Crystal	Symmetry	Method	Result
CSi₇	I4̄2m, tetragonal	GFN1-xTB (tight binding)	volume per atom 19 Å3/atom
TaTl₂Zn	P4/mmm, tetragonal	MACE-MPA-0 (machine-learned potential)	single-crystal elastic constant C44 40.64 GPa; Poisson's ratio (Hill) 0.396; polycrystalline P-wave velocity 3.080 km s⁻¹; aggregate shear-wave velocity V_S 1.277 km s⁻¹; Debye temperature from elastic constants 158.8 K